formula & system & functional & remark & ¹⁷O QCC (C_Q) [MHz] & EFG asymmetry parameter η \\
\hline
a-InGaZnO$_{4}$ & O atom (bonded to 2 Ga and 1 Zn; 3.66 Å from the defect) at interstitial H (charge -1; as a hydroxyl; nearest metals Zn at 2.4 Å, Ga at 2.5 Å, Ga at 2.7 Å, Zn at 2.9 Å and Zn at 2.9 Å) & r²SCAN & such values missed their lab check; a learned potential made the glass; it may ionize in a larger cell; metals trap two of the electrons, and in HSE06 such forms are almost never as stable as charge +1 & 5.61 & 0.44 \\